Computed values

## otherwise Cl-saturated Si(001)(2×1), reaction GeH3C4H9(g) → GeH2C4H9* + H* (dissociative adsorption) at the two atoms of one dimer (bare Si and bare Si), 2.36 nm² cell
HSE06-D3(BJ)//r2SCAN+rVV10 results
remark: not checked against measurements
adsorption energy before reaction (negative if bound): -1.24 eV
ΔE$_{rxn}$ from the separated reactants to the product: -2.52 eV
energy of reaction from isolated reactants to product, at the best site identified: -2.95 eV

## amorphous SiO$_2$ with a surface OH concentration of 4.1 × 10¹⁴ cm⁻², etch step (*O)3Si(OH) + COF2(g) → (*O)3SiF + COF(OH)(g) (COF2 replacing OH), at a site where one Si atom starts bonded to O at 1.59, O at 1.61, O at 1.64, O at 1.65 Å, 1.45 nm² cell
rev-vdW-DF2//r2SCAN+rVV10 results
remark: not checked against measurements; one patch of a glass that a learned potential made; one site of one small amorphous model; the surface is metastable, as it has a lower form
adsorption energy before reaction (negative if bound): -0.41 eV
net reaction energy including product desorption, relative to the separated reactants: -0.68 eV
reaction energy with products still adsorbed, relative to the separated reactants: -1.04 eV
desorption energy (E$_{des}$) of the gas-phase product: 0.36 eV

## otherwise H-covered Si(110), reaction GeCl2(g) → GeCl2* (addition to dangling bonds; the Ge atom bridges the two sites) at two bonded surface atoms (bare Ge and bare Ge), 1.25 nm² cell
HSE06-D3(BJ)//r2SCAN+rVV10 results
remark: not checked against measurements; one of the step's bonds has already formed
adsorption energy before reaction (negative if bound): -0.99 eV